DFT results

Task: estimate the r²SCAN result for tetragonal Ni2PdSi2 (P4/mbm).
Answer: bulk modulus 203 GPa

Task: estimate the PBEsol result for rhombohedral FeMg2O6Ta (R3) (remark: not the ground state).
Answer: bulk modulus 166 GPa

Task: estimate the PBEsol result for MgLa2HfO6 (P21/c).
Answer: bulk modulus 149 GPa

Task: estimate the MACE-MPA-0 (machine-learned potential) result for monoclinic LaN2 (C2/c).
Answer: bulk modulus 63 GPa

Task: estimate the rVV10 result for trigonal CoMn2O6 (P-31m) (remark: doubtful).
Answer: bulk modulus 83 GPa

Task: estimate the MACE-MPA-0 (machine-learned potential) result for monoclinic AsBiLa4Se2 (P2/m).
Answer: bulk modulus 59 GPa

Q: What does PBEsol give for monoclinic HgMgSe2Te2Zn2 (Pm)?
A: The bulk modulus is 48 GPa.

Q: What does Stillinger-Weber (force field) give for rhombohedral Cd3Hg2S2Se3 (R3m)?
A: The bulk modulus is 57 GPa.

Task: estimate the r²SCAN result for Sc2AsPO6 (R3m).
Answer: bulk modulus 94 GPa

Task: estimate the PBEsol result for tetragonal LaPt2Zn2 (I4/mmm).
Answer: bulk modulus 119 GPa

Task: estimate the rVV10 result for Li2IrI5Br (Cm).
Answer: bulk modulus 19 GPa

Task: estimate the HSE06 result for perovskite rubidium calcium hydride.
Answer: bulk modulus 25 GPa